{"compound": "GaGeSb3Se8Sn", "space_group": "Pm, No. 6", "method": "PBE+D3(BJ)", "average DOS within approximately ±0.4 eV of the Fermi level [states/eV per atom]": 0.282}
{"compound": "S2Se2SnZr", "system": "2D form, +2% biaxial strain in its plane", "method": "GGA-PBEsol", "strain-induced change in total energy [meV per atom]": 6.520, "mean in-plane 2D stress (positive = tensile) [N/m]": 1.317}